compound & space group & method & surface energy [J/m2] \\
\hline
NbPd$_3$(20-21) & No. 194 & DFT-r2SCAN & 2.0 \\
CaNi$_2$O$_4$(113) & No. 70 & DFT-r2SCAN & 0.8 \\